First-principles data

With DFT-PBE, we obtain for Ge3 Si7 (No. 160) (under 6 GPa pressure) a theoretical direct band gap of 1.047 eV.
With DFT-PBEsol, we obtain for Si2CGe (P3m1) (-1.2% uniaxial strain along [0001]) a theoretical band gap of 0.00 eV.
With DFT-PBE, we obtain for Cs2LiGaCl6 (cesium lithium gallium chloride) (No. 166) a harmonic average of the effective mass of holes over crystal directions of 1.658 mₑ.
With PET-OMat-S (machine-learned potential), we obtain for wurtzite CdTe (P63mc) (+1.5% shear strain between [0001] and [1-100]) a strain energy of 0.242 meV/atom and a shearing stress of 0.154 GPa.
Calculations on As1 Sb3 (No. 166) (biaxially strained by -1.5% in the (0001) plane) with PET-OMAD-S (machine-learned potential) yield a strain energy of 2.891 meV/atom and a ⟨σ∥⟩ (tension positive) of -1.137 GPa.
With DFT-PBE, we obtain for Y2AlN3 (yttrium aluminum nitride) (No. 12) an average volume per atom of 13.2 Å^3/atom.
With DFT-PBEsol, we obtain for Ba2ZnTeO6 (Fm-3m) a cell parameter a of 8.142 angstrom, a D_calc of 6.935 g/cm³, an avg. NN distance rNN of 2.154 angstrom, a d_min(O–first shell) of 1.952 angstrom and a longest center-to-vertex distance in the O coordination polyhedron of 2.119 angstrom.
With DFT (LDA), we obtain for PdPtSeTe (Pmm2) a mean Fermi speed of 3.899 10⁵ m/s.
Calculations on KAuO (P63/mmc) with DFT (LDA) yield a theoretical band gap of 0.00 eV.
Calculations on Hf2ZrTiO8 (hafnium zirconium titanium oxide) (No. 25) with DFT-PBEsol yield an E_form of -3.41 eV/atom.
With revPBE, we obtain for Cr2HfZrN4 (chromium hafnium zirconium nitride) (No. 10) (in the unit cell of Cr2HfTiN4) a density of states within about 0.2 eV of the Fermi energy of 0.215 states/eV per atom, a spin polarization near the Fermi level of -74.90 % and a largest on-site spin moment of 2.204 μB.
With DFT-PBE, we obtain for Ge5S2Se3 (Immm) (at 1 GPa) an average volume per atom of 21.5 Å^3/atom.
In experiments on HfN (Fm-3m), the Debye temperature is 421 K (B1, calorimetric, computed per mole of metal atoms, not per mole of all atoms, low-temperature specific heat). Calculations on rock-salt HfN with PET-OMat-S (machine-learned potential) yield a longitudinal sound velocity vl (polycrystalline) of 5.628 km/s, an isotropic aggregate VS of 3.138 km/s and a ΘD (elastic) of 458.8 K.
Calculations on CaCd2ZnO4 (calcium cadmium zinc oxide) (No. 156) with DFT-PBE yield a theoretical band gap of 0.62 eV.
Experimentally, unstrained ZnO (P63mc) has a hole mass of 0.59 m_e (overall value). With r2SCAN+D3(BJ)-ATM, we obtain for wurtzite ZnO (uniaxial strain ∥ [1-100]: +2%) a harmonic average of the effective mass of holes over crystal directions of 0.567 mₑ, a strain energy of 1.686 meV/atom and an axial stress under uniaxial loading (tensile positive) of 2.380 GPa.
Calculations on Co2NiAg intermetallic (No. 25) with DFT-PBEsol yield a density of states within about 0.2 eV of the Fermi energy of 1.174 states/eV per atom, a mean Fermi speed of 2.355 10⁵ m/s, a spin polarization near the Fermi level of -70.83 %, a largest on-site spin moment of 1.696 μB, a free-carrier plasma energy averaged over all directions of 5.753 eV and a direction-averaged ρλ of 7.946 10⁻¹⁶ Ω m².
With DFT-PBEsol, we obtain for B2 Hf1 Mg1 O6 (No. 148) a harmonic average of the effective mass of holes over crystal directions of 2.086 mₑ, an isotropic shear modulus μ (Hill approximation) of 82.03 GPa, a Young's modulus (Voigt–Reuss–Hill average) of 207.7 GPa, an elastic stiffness coefficient c11 of 321.5 GPa and an elastic stiffness coefficient c12 of 100.4 GPa.
Calculations on Fe3CoPt4 intermetallic (No. 12) ([001] axis strained by +1%, remaining dimensions unchanged) with DFT-PBE yield a net spin moment of 1.55 μB per atom.
With DFT-PBE, we obtain for TlAlH4 (thallium aluminum hydride) (No. 140) (+4.5% biaxial strain in (001), no Poisson relaxation) an avg. NN distance rNN of 1.947 angstrom, a d_min(Al–first shell) of 1.723 angstrom and a longest center-to-vertex distance in the Al coordination polyhedron of 1.813 angstrom.
With DFT-PBEsol, we obtain for CoNi3B2 (Fmm2) a longest center-to-vertex distance in the Co coordination polyhedron of 2.676 angstrom.
Calculations on CaGe2 (P-3m1) with DFT (LDA) yield an isotropic shear modulus μ (Hill approximation) of 28.49 GPa, a Young's modulus (Voigt–Reuss–Hill average) of 73.22 GPa, an E − E(R-3m) of 12.15 meV/atom, a νH of 0.285, a longitudinal sound velocity vl (polycrystalline) of 4.490 km/s and an isotropic aggregate VS of 2.463 km/s.
With PBE+D3(BJ), we obtain for In3GaS4 (indium gallium sulfide) (No. 156) (in the unit cell of In3GaSe4) an avg. NN distance rNN of 2.534 angstrom and a mean bond length between the S site and its 3 nearest neighbours of 2.534 angstrom.
Calculations on CuSn2ZnO4 (copper tin zinc oxide) (No. 44) (under 3 GPa pressure) with r2SCAN+rVV10 yield a density of states within about 0.2 eV of the Fermi energy of 0.095 states/eV per atom, a spin polarization near the Fermi level of -56.35 % and a largest on-site spin moment of 0.598 μB.
With DFT-PBEsol, we obtain for Al3 As2 Sb1 (No. 156) (+1.5% biaxial strain in (10-10), no Poisson relaxation) a harmonic average of the effective mass of holes over crystal directions of 0.210 mₑ, a strain energy of 5.264 meV/atom and a ⟨σ∥⟩ (tension positive) of 2.193 GPa.